First-principles data

- layered hexagonal (held flat) AlN with Mg on 4.17% of the cation sites and Zr on 4.17% of the cation sites, stress-free, one quasi-random Al44Mg2Zr2N48 cell: LDA (remark: not checked against measurements) energy relative to the wurtzite phase 144.7 meV per formula unit
- gaseous SiMe3(dmae), name: (2-dimethylaminoethoxy)trimethylsilane: binary-encounter-Bethe (BEB) theory on Hartree-Fock orbitals with an ωB97M-V threshold (remark: not checked against measurements) electron-impact ionization rate coefficient (Maxwellian electrons, kT = 2 eV) 5.1e-16 m³/s, electron-impact ionization rate coefficient (Maxwellian electrons, kT = 3 eV) 4.1e-15 m³/s, electron-impact ionization rate coefficient (Maxwellian electrons, kT = 5 eV) 2.9e-14 m³/s, electron-impact ionization rate coefficient (Maxwellian electrons, kT = 10 eV) 1.6e-13 m³/s
- atomic F on the Al-terminated γ-TiAl(110) surface, indices of the four-atom cell, 1.5 F atoms/nm², most stable site: rev-vdW-DF2 largest displacement of a host atom 0.09 Å, strain energy of the host lattice 0.10 eV
- melt-quenched amorphous InGaZnO$_{4}$ (quench rate 3 K/ps), O atom (bonded to 1 In and 2 Ga at 1.86 to 2.11 Å), pristine, quenched model 7: r2SCAN with semicore states (remark: such values missed their lab check; a learned potential made the glass) quadrupole coupling C_Q of ¹⁷O 5.82 MHz